Computed values

VSi (Amm2), (010) surface, 7.5 Å film
functional: revPBE
WF: 3.95 eV

Al1 Sc2 (10-10) (P6_3/mmc), 12.6 Å slab
functional: DFT-PBEsol
WF: 3.70 eV

Ge2 Ni1 Ru1 (100) (P2_1), 4.8 Å slab
functional: r2SCAN+rVV10
WF: 4.57 eV

orthorhombic WP2 (010), 11.2 Å slab
functional: DFT-PBE
WF: 4.90 eV

vulcanite (CuTe) (Pmmn), sheet, 3 layers
functional: r2SCAN+D3(BJ)
WF: 4.51 eV

ZrP2 (Pnma), (010) surface, 7.0 Å film
functional: DFT-PBEsol
WF: 4.46 eV

Al2 Ni1 Zn1 Zr2 (010) (C2/m), 7.6 Å slab
functional: vdW-DF-C09
WF: 3.75 eV

Hf2 P2 S1 (11-20) (P-3m1), 5.6 Å slab
functional: revPBE
WF: 3.81 eV

1T-TiSSe, 2D slab, 1 layer thick
functional: r2SCAN+SOC
WF: 5.52 eV

LiRh2As (Fm-3m), (110) surface, 4.1 Å film
functional: DFT-r2SCAN
WF: 4.15 eV

PtSb, (10-10) film, about 11 Å thick, with Sn for the outermost Sb
functional: DFT-PBE
WF: 4.36 eV

Mo1 Si6 Ti2 (001) (C222), 13.0 Å slab
functional: DFT (LDA)
WF: 4.01 eV